First-principles data

TeO2 (amorphous), reaction Te-O + NH3 → Te-NH2 + H-O of one molecule with one Te-O bond, transition structure for scission of a representative 1.99 Å bond in a 123° Te–O–Te bridge, target Te bound to 4 O, departing O to 2 Te by r2SCAN+rVV10 (remark: a learned potential made the glass; the attacked bond doesn't fully break) → Bader charge of the attacked Te 2.24 e, Bader charge of the leaving O -1.23 e, Bader charge of the molecule's N -1.36 e, Bader charge of the transferred H 0.56 e